DFT results

Within DFT-PBEsol, Sr2Y2AgAuSe6 (Amm2, #38) (remark: without LO-TO splitting) is found to have a top optical phonon of 191 cm-1. Within DFT-r2SCAN, ordered Cd0.25Zn0.75S (Amm2, #38) (-1.6% biaxial strain in the (001) plane) (remark: without LO-TO splitting) is found to have a top optical phonon of 340 cm-1. Within DFT-HSE06, Fe2Co (I4/mmm, #139) (at 16 GPa) (remark: without LO-TO splitting) is found to have a top optical phonon of 365 cm-1. MnRh2Al (Fm-3m) was studied in DFT-r2SCAN (remark: without LO-TO splitting), where its top optical phonon equals 298 cm-1.